Calculated properties

baddeleyite-type HfO2, S-for-O substitution, at the O site with 3 Hf neighbors (average distance 2.08 Å), spin moment 1 μB in the +5 charge state and 0 μB in the +4 charge state by r2SCAN (remark: it has rearranged away from the named sites; one charge is never the lowest (negative U); the same atoms are lower as another defect; an unsure charge correction; one charge would lose its carrier to a band; the host itself traps this carrier about as well; this method missed its lab check) → transition level above valence band (+5/+4) -0.31 eV, transition level below conduction band (+5/+4) 4.89 eV
4H-SiC, Re-for-Si substitution, at the k site of Si, total magnetic moment 1 μ_B for q = +2 and 2 μ_B for q = +1 by HSE06 → transition level above valence band (+2/+1) 0.21 eV, transition level below conduction band (+2/+1) 2.93 eV